{"compound": "Cu2HgSiSe3S", "space_group": "Cm, #8", "method": "DFT-r2SCAN", "remark": "without LO-TO splitting", "maximum zone-center phonon frequency (no LO-TO splitting) [cm⁻¹]": 464}